HSE06 predicts that Li2AgSiO4 [P4_2/m] has a calculated band gap of 2.07 eV. HSE06 predicts that LiCa3RuO6 [R-3c] has a calculated band gap of 2.89 eV.